Simulation summary

Task: estimate the DFT-LDA result for C substituting for F (2-fold site) in CaAg5F8 (I-4) (1 in 16).
Answer: density of states within about 0.4 eV of the Fermi energy 0.268 states/eV per atom

Task: estimate the GGA-PBEsol result for a neutral Pd vacancy (site 5 of 5) in MgMnPd14 (P4/mmm) (32-atom cell, from the pure elements).
Answer: energy of formation 1.57 eV

Q: What does HISS give for the (11-20) face of strontium gold nitride Sr2AuN (R-3m) (7.6 Å thick film)?
A: The calculated energy gap is 1.15 eV.

Task: estimate the HSE06 hybrid DFT result for a (11-20) film of KZnP (about 10 Å thick (on the ordered crystal's own axes), with Cs for the outermost K).
Answer: calculated minimum direct band gap 1.903 eV

Q: What does r2SCAN meta-GGA give for a neutral Ni vacancy (next to 8 Ni, 2 Ru and 2 Zn) in RuNi6Zn (P4/mmm) (32-atom cell, from the pure elements) (remark: doubtful: the cells may be in different spin or electronic states, so their differences needn't come from the stated change)?
A: The energy of formation is -0.05 eV.

Q: What does DFT-LDA give for neutral As on the Al site (AsAl) (site 4 of 7) in Al7P6As (R3m) (56-atom supercell, referenced to the pure elements) (remark: doubtful: it includes the strain energy of another functional's geometry)?
A: The energy of formation is 2.63 eV.

Q: What does r2SCAN meta-GGA give for the (110) face of scandium gallium oxide Sc3GaO (Cmcm) (6.4 Å thick film)?
A: The density of states within about 0.2 eV of the Fermi energy is 0.949 states/eV per atom.

Task: estimate the DFT-LDA result for neutral Ag on the Mg site (AgMg) in Mg-Y-Ag compound Mg2YAg (Cmcm) (32-atom supercell, referenced to the pure elements) (remark: doubtful: it includes the strain energy of another functional's geometry).
Answer: energy of formation 0.02 eV